BaHBrCl [Pm] was studied in N12, where its E_f equals -1.7 eV atom⁻¹.

Within r²SCAN+rVV10, tetragonal Sn8Cu2AuIn [I4/mmm, #139] is found to have an E_f of 0.1 eV atom⁻¹.

ZrAgGa [P-6m2] was studied in DFT (r2SCAN), where its E_f equals -0.4 eV atom⁻¹.

triclinic Au4Mg2Se3S5 [P1, #1] was studied in DFT (PBEsol), where its E_f equals -0.4 eV atom⁻¹.

Within MS-B86bl, tetragonal Mg2Au2Y [I4/mmm, #139] is found to have an E_f of -0.7 eV atom⁻¹.

Within DFT (PBEsol), tetragonal Al5Ir4Ta [P4/mmm, #123] is found to have an E_f of -0.8 eV atom⁻¹.

Within hybrid DFT (HSE06), monoclinic Mg2Ca2Sr2As3P [Cm, #8] is found to have an E_f of -1.2 eV atom⁻¹.

Within DFT (PBEsol), cubic IrBaLiH6 [F-43m, #216] is found to have an E_f of -0.5 eV atom⁻¹.

W3Fe [Fm-3m] was studied in DFT (r2SCAN) (remark: not the ground state), where its E_f equals 0.2 eV atom⁻¹.

Within r²SCAN+D3(BJ), Ga2InN2As [P3m1] is found to have an E_f of -0.2 eV atom⁻¹.

Within hybrid DFT (HSE06), hexagonal ZnY2Ge3 [P-6m2, #187] (remark: doubtful: it includes the strain energy of another functional's geometry) is found to have an E_f of -0.7 eV atom⁻¹.

Within DFT (LDA), rhombohedral Al3GaAs3Sb [R3m, #160] is found to have an E_f of -0.3 eV atom⁻¹.

Au3Li [P4/mmm] was studied in DFT (PBEsol), where its E_f equals -0.3 eV atom⁻¹.

Pb2GeSSe5 [P3m1] was studied in rVV10, where its E_f equals -0.1 eV atom⁻¹.

Within rSCAN, rhombohedral KNaF2 [R-3m, #166] (remark: doubtful: it includes the strain energy of another functional's geometry) is found to have an E_f of -2.9 eV atom⁻¹.

Within hybrid DFT (HSE06), hexagonal RuTiNbC [P-6m2, #187] is found to have an E_f of -0.6 eV atom⁻¹.

IrRhZnGa [F-43m] was studied in TM, where its E_f equals -0.5 eV atom⁻¹.

In3AlGaSb5 [Cm] was studied in r²SCAN+D3(BJ)-ATM (remark: doubtful: it includes the strain energy of another functional's geometry), where its E_f equals -0.2 eV atom⁻¹.

Within MACE-MPA-0 (machine-learned potential), tetragonal In2Cu2Co2TiZr [P-4m2, #115] is found to have an E_f of -0.2 eV atom⁻¹.

tetragonal Ga3Y6In2Si [I4mm, #107] was studied in hybrid DFT (HSE06), where its E_f equals -0.6 eV atom⁻¹.

orthorhombic tin(II) selenide [Cmc21, #36] was studied in DFT (LDA) (remark: doubtful: it includes the strain energy of another functional's geometry), where its E_f equals -0.4 eV atom⁻¹. When SnSe (Pnma) is measured, the formation enthalpy is -88.7 kJ/mol.

Within r²SCAN+rVV10, tetragonal PtNiRh4La2B2 [I4/mmm, #139] is found to have an E_f of -0.7 eV atom⁻¹.

Within MACE-MPA-0 (machine-learned potential), monoclinic Pt2RhSi [C2/m, #12] is found to have an E_f of -0.5 eV atom⁻¹.

Within RPA@r²SCAN, trigonal Ti6N [P-31m, #162] is found to have an E_f of -0.6 eV atom⁻¹.

Within PET-MAD-S 1.6 (machine-learned potential), RuW2N3 [R32] is found to have an E_f of 0.0 eV atom⁻¹.

orthorhombic SnAuZrHf5 [Pmm2, #25] was studied in r²SCAN+SOC (remark: doubtful: it includes the strain energy of another functional's geometry), where its E_f equals -0.3 eV atom⁻¹.

tetragonal Zn6AuCd3Rh2 [I4mm, #107] was studied in PET-OMat-S (machine-learned potential), where its E_f equals -0.2 eV atom⁻¹.

Within SevenNet-l3i5 (machine-learned potential), tetragonal Ag2LaSi2 [I4/mmm, #139] is found to have an E_f of -0.5 eV atom⁻¹.

Within TM, Ag3Sb11 [Cm] is found to have an E_f of 0.2 eV atom⁻¹.

orthorhombic Ga2ZrHf5N2 [Amm2, #38] was studied in hybrid DFT (HSE06), where its E_f equals -1.1 eV atom⁻¹.

Within BLYP, hexagonal AlAgNiZr [P-6m2, #187] (remark: doubtful: it includes the strain energy of another functional's geometry) is found to have an E_f of -0.3 eV atom⁻¹.

Within DFT (LDA), Ti6N2O [P-31m] is found to have an E_f of -1.8 eV atom⁻¹.